Calculated properties

potassium silver antimonide (K$_2$AgSb) (Cmcm)
functional: r2SCAN+rVV10 shifted to the HSE06 gap
theoretical absorption onset energy minus bandgap: 0.46 eV
direct-transition absorption onset at α = 10 × 10⁴ cm⁻¹: 2.35 eV
direct contribution to the absorption coefficient at 589 nm: 0.52 per μm
photovoltaic efficiency limit of a 0.5 μm film from direct optical transitions: 15.8 %